formula & space group & system & method & result \\
\hline
Ta2Se & P4/nmm, tetragonal & Ge replacing Ta (GeTa) (13-fold site), 12.5% Ge doping & SCAN+rVV10 & D(E) averaged from about 0.4 eV below to about 0.4 eV above E_F 0.498 states/eV per atom \\
Mo3ZrS5Te3 & P3m1, trigonal & P replacing S (PS) (site 4 of 5), 1 of 20 replaced & DFT (LDA) & D(E) averaged from about 0.4 eV below to about 0.4 eV above E_F 0.284 states/eV per atom; total spin moment per cell 0.000 Bohr magnetons; largest atomic spin magnetic moment 0.000 Bohr magnetons \\